crystal  symmetry  system  theory  result
BaCr4S7  #14  at 600 K  r²SCAN  phonon thermal conductivity in the a direction inside one 100 nm grain 0.72 W m-1 K-1; b-axis κph within one 100 nm crystallite 0.68 W m-1 K-1; c-axis lattice thermal conductivity of a single 100 nm grain 1.1 W m-1 K-1
BaLa(BO3)2  #15  -  r²SCAN  root mean square displacement (RMSD) of Ba along the crystallographic a axis at 298 K 0.109 Å; u_rms(Ba) along b at 298 K 0.106 Å; rms thermal displacement of Ba atoms parallel to c at 298 K 0.135 Å; root mean square displacement (RMSD) of La along the crystallographic a axis at 298 K 0.124 Å; u_rms(La) along b at 298 K 0.097 Å; rms thermal displacement of La atoms parallel to c at 298 K 0.091 Å